adlayer of N(CH₃)₂ on Al-terminated γ-TiAl(110), 1.37 nm² surface supercell / rev-vdW-DF2 (remark: the surface itself rearranges; at best metastable in rev-vdW-DF2; may be far too high, as forms that rebuild the surface were set aside) / work function at an adsorbate density of 7.3 nm⁻² 3.15 eV
pseudomorphic Co/Au(100), θ = 2 ML / r²SCAN+rVV10 / electron work function 4.04 eV / shortest interfacial bond length to substrate Au 2.72 Å / q_Bader per atom (first layer) 0.17 e / magnitude of the Hirshfeld spin moment per top-layer atom 2.12 μ_B / d-band center of the top layer relative to the Fermi level -1.94 eV
N(CH₃)₃ adlayer on the Al-terminated θ-CuAl₂(001) surface, 1.46 nm² surface supercell / rev-vdW-DF2 / work function at an adsorbate density of 0.7 nm⁻² 3.28 eV / adsorbate Bader charge, averaged over the adlayer, at 0.7 adsorbates/nm² -0.11 e / work function at an adsorbate density of 1.4 nm⁻² 2.71 eV / adsorbate Bader charge, averaged over the adlayer, at 1.4 adsorbates/nm² -0.13 e / work function at an adsorbate density of 2.1 nm⁻² 2.32 eV / adsorbate Bader charge, averaged over the adlayer, at 2.1 adsorbates/nm² -0.14 e
coherently strained Ag film on clean W-terminated WC(0001), 1 ML coverage / r²SCAN+rVV10 / electron work function 4.94 eV / shortest interfacial bond length to substrate W 2.90 Å / q_Bader per atom (first layer) -0.19 e / magnitude of the Hirshfeld spin moment per top-layer atom 0.00 μ_B / d-band center of the top layer relative to the Fermi level -4.37 eV